First-principles data

| Formula | Symmetry | System | Method | Remark | Result |
|---|---|---|---|---|---|
| 4H-carborundum | P63mc | Cu at the Si position (Cu_Si), 4H polytype, Si(h) site, q = -2, 1 unpaired electron, no phonon-carrier scattering, directionally averaged | PBEsol (partly with r2SCAN force constants) + T-matrix and Boltzmann transport | the same calculation in r2SCAN missed its lab check on dopants that give free carriers; the defect's scattering is probably a little low; leaves out scattering by the defect's spin or reorientation; rough, as it's largely extrapolated to long waves; rough, as its electronic state depends on the k-points; sensitive to a small gap between the defect's levels | κ_lat(300 K) at a defect concentration of 1×10²¹ cm⁻³ 50.3 W m⁻¹ K⁻¹ |
| bixbyite In2O3 | Ia-3 | Pt on In's site, S6-symmetric In site, charge +2, 1 unpaired electron, no free-carrier scattering, 1e20 defects/cm³ | HSE06 (partly with r2SCAN force constants) + T-matrix and Boltzmann transport | the same calculation in r2SCAN missed its lab check on dopants that give free carriers; the defect's scattering is probably a little low; leaves out scattering by the defect's spin or reorientation | LTC at 300 K with the defect modelled solely by changes in interatomic force constants 11.7 W m⁻¹ K⁻¹ |